DFT results

[r2SCAN, Reuss's bound at 300 K] ZrTiN in Pmmn: BR (300 K, r2SCAN) = 148.3 GPa
[DFT (r2SCAN)] Cu3Zn4Ga in P-6m2: G = 55 GPa, E = 144 GPa
[DFT (r2SCAN)] Cs2GeTe4 in Pnma, (101) surface: surface energy = 0.1 J/m^2
[r2SCAN+rVV10] AgCuZrTe3 in C2/m, #12: heat of formation = -0.6 eV/atom
[hybrid DFT (HSE06)] ZnF2 in Pbcn: calculated bandgap energy = 6.3 eV; vs experimental value: ZnF2 (P42/mnm): band gap 7.0 eV
[DFT (r2SCAN)] Ag4HgGe2S7(010) surface in Cc, #9 (remark: perhaps lowered by a distortion): surface energy = 0.4 J/m^2
[DFT (r2SCAN)] Cu5Ge in R32: middle principal plasma frequency normalised by the highest = 0.98, α_sol (flat surface) = 25 %, visible light transmission (VLT) at 10 nm film thickness = 28 %, plasmonic figure of merit −ε′/ε″ at 633 nm = 1.05, 633 nm reflectivity = 73 %, absolute reflectance anisotropy between polarizations at 633 nm = 3 points
[DFT (r2SCAN)] Cu6MnTaS8 in F-43m, #216 (remark: without scattering by spins): BTE-calculated LTC along the a axis at 300 K using r2SCAN = 5.27 W m-1 K-1, component of the lattice thermal conductivity tensor along b at 300 K (DFT-r2SCAN, BTE) = 5.27 W m-1 K-1, κL,c(300 K) from DFT (r2SCAN) + phonon BTE = 5.27 W m-1 K-1, mean κ_lat at 300 K with no phonon–isotope scattering (r2SCAN phonon BTE) = 5.32 W m-1 K-1, LTC in the direction of easiest heat flow at 300 K from the phonon Boltzmann equation at the r2SCAN level = 5.27 W m-1 K-1
[DFT (r2SCAN)] CsPb12 in I4/mmm, #139: Fermi-surface variation of the superconducting energy gap Δ calculated with r2SCAN = 31 %, coherence length ξ of the defect-free superconductor calculated with the r2SCAN functional = 61 nm, London magnetic penetration depth of the defect-free crystal from r2SCAN = 76 nm, electron–phonon coupling constant times mean square phonon energy in r2SCAN = 36 meV², logarithmic average phonon frequency ω_log in r2SCAN = 3.9 meV
[r2SCAN, from the Fermi surface] KNb4O5F in P4/mmm, #123: mean plasma frequency = 2.59 eV
[Boltzmann equation in r2SCAN+U, with Cr's mass set to 69.7] CuCrO2 in R-3m, #166, temperature: 300, grain: 20, mass of: Cr, mass: 69.7 (remark: without scattering by spins): r2SCAN+U Boltzmann-transport lattice thermal conductivity κ_lat at 300 K, averaged over x, y and z, with the mass of one element artificially changed = 65.26 W m-1 K-1, κL along the highest-κL direction with one element's mass modified (BTE, r²SCAN+U, 300 K) = 73.30 W m-1 K-1, κ_lat along the lowest-conductivity axis (T = 300 K, BTE, r²SCAN+U, mass of one atomic species changed) = 61.24 W m-1 K-1, lattice thermal conductivity anisotropy ratio κ_max/κ_min at 300 K (BTE, r2SCAN+U, one element's mass changed) = 1.20, mean lattice thermal conductivity κl at 300 K with all elements monoisotopic and one assigned a different mass (Boltzmann transport, r2SCAN with a Hubbard U) = 67.16 W m-1 K-1, κL along a at 300 K (r2SCAN+U BTE, one element's mass changed) = 61.24 W m-1 K-1
[DFT (PBEsol)] B2 ScZn in Pm-3m, #221: G = 48 GPa, E = 121 GPa